DFT (LDA) gives CuLi in Pm-3m (remark: without LO-TO splitting) an ω_max(Γ) of 421 cm⁻¹.

PET-OMat-S (machine-learned potential) gives Cd3TeS2 in C2 (remark: without LO-TO splitting) an ω_max(Γ) of 280 cm⁻¹.